We ran HISS on Ba substituting for K (next to 6 Cl) in K₅AuCl₄ [C2/m] (1 in 25) (remark: doubtful: the run may have ended in a false, metastable or unconverged electronic or spin state) and found that its theoretical maximum bandgap in the neighbourhood of the Fermi energy is 3.314 eV, its total spin moment m_s of the cell is 1 Bohr magnetons and its maximum local spin moment is 0.070 Bohr magnetons.
We ran r2SCAN+D3(BJ) on the KTiS₂(112̄0) surface [R3m] (7.1 Å film) and found that its E_vac − E_CBM is 1.90 eV.
We ran DFT-HSE06 on La₃IrO₇ [Cmcm] and found that its formation energy per atom is -2.69 eV/atom.
We ran rev-vdW-DF2 on Sr₆LiMgIn₄ [C2/m] (remark: doubtful: it includes the strain energy of another functional's geometry) and found that its Sr₃MgIn₂–Sr₃LiIn₂ mixing energy (Cmmm endmembers as reference) is -1.533 meV per atom.
When the (10-10) surface of Mg2Si [P-62m] (12.2 Å film) is calculated with DFT-HSE06, the electron work function is 3.60 eV.
When ordered K₁.₇₅Li₀.₂₅O [P4̄3m] is calculated with PBEsol+D3(BJ) (remark: doubtful: it includes the strain energy of another functional's geometry), the Li₂O–K₂O mixing energy (Fm3̄m endmembers as reference) is 116.4 meV per atom.
We ran SCAN+rVV10 on the Ag₅Cu₄(010) surface [Fmm2] (5.9 Å film) (remark: doubtful: it includes the strain energy of another functional's geometry) and found that its E_surf is 1.32 J m⁻².
We ran SevenNet-l3i5 (machine-learned potential) on Zr substituting for Hf (3-fold site) in Hf₈CN₄ [R3̄m] (1 in 32) and found that its substitution energy is 0.00 eV.
We ran DFT-HSE06 on the Y₂Cu₆Al(112̄0) surface [P3̄m1] (10.7 Å film) (remark: doubtful: it includes the strain energy of another functional's geometry) and found that its E_surf is 1.36 J m⁻².
When the MgCo₅Ga₄(110) surface [P4/mmm] (4.1 Å film) is calculated with DFT-PBEsol, the mean NN distance is 2.443 Å, the slab thickness d between the centres of the outermost atoms is 2.945 Å and the smallest interatomic separation is 2.333 Å.
We ran mBEEF on HfNbTi₃C₅ [I4mm] (remark: doubtful: it includes the strain energy of another functional's geometry) and found that its formation energy per atom is -0.89 eV/atom.
When a neutral Rb vacancy defect in RbO₈ [P4/mmm] (36-atom cell, O-rich) is calculated with DFT (LDA) (remark: doubtful: it includes the strain energy of another functional's geometry), the formation enthalpy is -1.90 eV.
When a neutral C vacancy in ZrTiCSe [P63mc] (32-atom cell) is calculated with MS0, the DOS within ~0.4 eV of E_F is 0.409 states/eV per atom.
We ran DFT-PBEsol on the (001) surface of LaAgCu [C2/m] (11.5 Å film) and found that its electron work function is 3.78 eV.
We ran OFR2 on CaAl4 [I4/mmm] and found that its DOS within ~0.2 eV of E_F is 0.294 states/eV per atom.
We ran r2SCAN+D3(BJ) on 3R-TaSe₂ and found that its lattice parameter a is 3.447 Å and its c-axis length is 19.30 Å. Experimentally, it has a = 3.437 Å (3R).
When a neutral Se vacancy defect (site 3 of 4) in NaTi₅Se₈ [C2/m] (28-atom cell) is calculated with DFT-r2SCAN, the DOS within ~0.4 eV of E_F is 0.735 states/eV per atom.
We ran DFT-HSE06 on neutral interstitial O in Zr₄O [R3̄] (30-atom cell, Zr-rich) (remark: doubtful: it includes the strain energy of another functional's geometry) and found that its formation enthalpy is 0.40 eV.
We ran DFT-r2SCAN on Bi substituting for Ru in Ba₃ZrRu₂O₉ [P6₃/mmc] (1 in 4) and found that its DOS within ~0.4 eV of E_F is 0.409 states/eV per atom.
We ran rVV10 on a 2D sheet of CaThI₆ [C2/m] (2 layers) and found that its cleaving energy is 0.27 J m⁻².
We ran DFT-PBEsol on the Mg₂Ag₃In(101̄0) surface [P3̄m1] (8.1 Å film) (remark: doubtful) and found that its DOS within ~0.2 eV of E_F is 0.307 states/eV per atom.
We ran DFT-PBEsol on Sb substituting for Sn (4-fold site) in SrPdAuSn2 [Cmme] (1 in 12) and found that its DOS within ~0.4 eV of E_F is 0.428 states/eV per atom.
We ran PET-OMat-S (machine-learned potential) on CdZn₄SeTe₄ [Imm2] (remark: without LO-TO splitting) and found that its top zone-centre optical mode is 199 cm⁻¹.
When a neutral P vacancy defect in B₄PAs₂Sb [Pmm2] (32-atom cell) is calculated with DFT-r2SCAN, the average outward breathing displacement of the defect's nearest neighbours is 0.273 Å and the greatest distance moved by any host atom is 0.289 Å.